First-principles data

## K3AgSe4 [Immm]
r2SCAN+rVV10 results
luminous transmittance of a 10 nm thick film: 92 %
bandwidth of hyperbolic dispersion: 0.76 eV
⟨ε$_2$^inter⟩ (800–2500 nm): 1.2

## NaOsCl$_5$ [C2/c, #15]
r2SCAN+rVV10 results
5d orbital population per Os atom (occupied states): 6.1
occupied Os 5d band center relative to the valence band maximum: -3.24 eV
3p orbital population per Cl atom (occupied states): 5.4
occupied Cl 3p band center relative to the valence band maximum: -3.02 eV

## TaCuAu4 [P4/mmm]
DFT-r2SCAN results
unscreened Drude plasma frequency ħω_p: 6.20 eV
minimum unscreened plasma energy over polarizations: 4.81 eV
LSPR quality factor −ε′/ε″ (λ = 633 nm): 0.87
fraction of incident sunlight absorbed by an opaque specimen: 30 %
luminous transmittance of a 10 nm thick film: 34 %
bandwidth of hyperbolic dispersion: 0.00 eV

## RbInGa2I8 [P-3]
r2SCAN+rVV10 results
average Bader volume of Rb: 35.5 Å^3
average Bader volume of In: 32.4 Å^3
average Bader volume of Ga: 15.4 Å^3
average Bader volume of I: 52.2 Å^3